We ran DD-PBE0 on HSE06 geometries on Mg at the Al position next to F at the O position in θ-Al₂O₃ in C2/m (charge -1, spin 1/2, on the O site with 3 Al at a mean 1.83 Å and the Al site with 6 O at a mean 1.93 Å, about C1 symmetry, nucleus: Al with 3 O at 1.77 to 1.80 Å and 1 F at 1.89 Å, with the most spin) (remark: this charge is never the stable one; the isotropic part lacks core polarization) and found that its ²⁷Al Fermi contact coupling A_iso is 615 MHz and its ²⁷Al dipolar hyperfine coupling b (A_∥ = a_iso + 2b) is 27.6 MHz.
We ran r²SCAN on HSE06 geometries on Ge at the Al position next to Ca at the Al position in 2H-AlN (charge -1, spin 1/2, about C1 symmetry, nucleus: Al with 4 N at 1.83 to 1.90 Å, 3.27 Å from the atom with the most spin) (remark: this charge is never the stable one; the isotropic part lacks core polarization) and found that its ²⁷Al Fermi contact coupling A_iso is 27.0 MHz and its ²⁷Al dipolar hyperfine coupling b (A_∥ = a_iso + 2b) is 2.34 MHz.